Computed values

Within rVV10, CuH4CoO4 in P-1 (-1.6% uniaxial strain along [100]) is found to have a total magnetic moment per atom of 0.4 μB/atom.

Within PBE, MnN in Fm3̄m, no. 225 (remark: not the ground state) is found to have a total magnetic moment per atom of 1.3 μB/atom.